Computed values

Compound  Space group  Functional  Result
NaLuCl4  Pbcn  r2SCAN+rVV10  rms displacement along one axis at 298 K (Na) 0.164 Å; rms displacement along one axis at 298 K (Lu) 0.130 Å; rms displacement along one axis at 298 K (Cl) 0.160 Å
borazane (NH3BH3)  Cmc2_1, #36  r2SCAN+rVV10  rms displacement along one axis at 298 K (N) 0.189 Å; rms displacement along one axis at 298 K (H) 0.262 Å; rms displacement along one axis at 298 K (B) 0.178 Å
Rh2O3(II)-type iron(III) oxide  -  r2SCAN+U  rms displacement along one axis at 298 K (Fe) 0.064 Å; rms displacement along one axis at 298 K (O) 0.069 Å
In2SiTe  I-42d, #122  r2SCAN+rVV10  rms displacement along one axis at 298 K (In) 0.126 Å; rms displacement along one axis at 298 K (Si) 0.116 Å; rms displacement along one axis at 298 K (Te) 0.113 Å
SrZrWO6  P-31c, #163  r2SCAN meta-GGA  rms displacement along one axis at 298 K (Sr) 0.101 Å; rms displacement along one axis at 298 K (Zr) 0.101 Å; rms displacement along one axis at 298 K (W) 0.089 Å; rms displacement along one axis at 298 K (O) 0.103 Å
Ba4CaMn2MoO12  R3m, #160  r2SCAN+U  rms displacement along one axis at 298 K (Ba) 0.096 Å; rms displacement along one axis at 298 K (Ca) 0.071 Å; rms displacement along one axis at 298 K (Mn) 0.069 Å; rms displacement along one axis at 298 K (Mo) 0.072 Å; rms displacement along one axis at 298 K (O) 0.107 Å
BaY2NiO5  Immm, #71  r2SCAN+U  rms displacement along one axis at 298 K (Ba) 0.092 Å; rms displacement along one axis at 298 K (Y) 0.062 Å; rms displacement along one axis at 298 K (Ni) 0.073 Å; rms displacement along one axis at 298 K (O) 0.088 Å
Gd2HfO5  Pnma, #62  r2SCAN meta-GGA  rms displacement along one axis at 298 K (Gd) 0.066 Å; rms displacement along one axis at 298 K (Hf) 0.058 Å; rms displacement along one axis at 298 K (O) 0.082 Å
CaB6  Pm-3m  r2SCAN meta-GGA  rms displacement along one axis at 298 K (Ca) 0.113 Å; rms displacement along one axis at 298 K (B) 0.067 Å
CsGdHgSe3  Cmcm, #63  r2SCAN+rVV10  rms displacement along one axis at 298 K (Cs) 0.154 Å; rms displacement along one axis at 298 K (Gd) 0.107 Å; rms displacement along one axis at 298 K (Hg) 0.140 Å; rms displacement along one axis at 298 K (Se) 0.112 Å
CaTe2O5  Pbcn, #60  r2SCAN meta-GGA  rms displacement along one axis at 298 K (Ca) 0.102 Å; rms displacement along one axis at 298 K (Te) 0.109 Å; rms displacement along one axis at 298 K (O) 0.136 Å
Na5Y4Si4O16F  I-4, #82  r2SCAN meta-GGA  rms displacement along one axis at 298 K (Na) 0.126 Å; rms displacement along one axis at 298 K (Y) 0.067 Å; rms displacement along one axis at 298 K (Si) 0.065 Å; rms displacement along one axis at 298 K (O) 0.090 Å; rms displacement along one axis at 298 K (F) 0.102 Å
LaV3O9  P2_1/m, #11  r2SCAN meta-GGA  rms displacement along one axis at 298 K (La) 0.096 Å; rms displacement along one axis at 298 K (V) 0.083 Å; rms displacement along one axis at 298 K (O) 0.112 Å
BiCdO3  R3, #146  r2SCAN meta-GGA  rms displacement along one axis at 298 K (Bi) 0.081 Å; rms displacement along one axis at 298 K (Cd) 0.091 Å; rms displacement along one axis at 298 K (O) 0.101 Å
Nb3Ga2  P4/mbm, #127  r2SCAN meta-GGA  rms displacement along one axis at 298 K (Nb) 0.061 Å; rms displacement along one axis at 298 K (Ga) 0.062 Å
KNa2Sb  Fm-3m, #225  r2SCAN+rVV10  rms displacement along one axis at 298 K (K) 0.170 Å; rms displacement along one axis at 298 K (Na) 0.161 Å; rms displacement along one axis at 298 K (Sb) 0.116 Å
potassium trifluoroberyllate (KBeF3)  P2_12_12_1, #19  r2SCAN meta-GGA  rms displacement along one axis at 298 K (K) 0.154 Å; rms displacement along one axis at 298 K (Be) 0.127 Å; rms displacement along one axis at 298 K (F) 0.163 Å
Al2Te2Se  Imm2  r2SCAN+rVV10  rms displacement along one axis at 298 K (Al) 0.112 Å; rms displacement along one axis at 298 K (Te) 0.107 Å; rms displacement along one axis at 298 K (Se) 0.128 Å
Ag3VSe2S2  Cmm2, #35  r2SCAN+rVV10  rms displacement along one axis at 298 K (Ag) 0.196 Å; rms displacement along one axis at 298 K (V) 0.121 Å; rms displacement along one axis at 298 K (Se) 0.160 Å; rms displacement along one axis at 298 K (S) 0.155 Å
niobium monoxide (NbO)  Pm-3m, #221  r2SCAN meta-GGA  rms displacement along one axis at 298 K (Nb) 0.055 Å; rms displacement along one axis at 298 K (O) 0.065 Å
Dy(SeO3)Cl  Pnma, #62  r2SCAN meta-GGA  rms displacement along one axis at 298 K (Dy) 0.089 Å; rms displacement along one axis at 298 K (Se) 0.098 Å; rms displacement along one axis at 298 K (Cl) 0.149 Å; rms displacement along one axis at 298 K (O) 0.125 Å
NiMnCr2O6  R3  r2SCAN+U  rms displacement along one axis at 298 K (Ni) 0.060 Å; rms displacement along one axis at 298 K (Mn) 0.050 Å; rms displacement along one axis at 298 K (Cr) 0.052 Å; rms displacement along one axis at 298 K (O) 0.063 Å
Y2BeO4  Pnma, #62  r2SCAN meta-GGA  rms displacement along one axis at 298 K (Y) 0.069 Å; rms displacement along one axis at 298 K (Be) 0.077 Å; rms displacement along one axis at 298 K (O) 0.084 Å
Zr2Al4C5  R-3m, #166  r2SCAN meta-GGA  rms displacement along one axis at 298 K (Zr) 0.053 Å; rms displacement along one axis at 298 K (Al) 0.062 Å; rms displacement along one axis at 298 K (C) 0.061 Å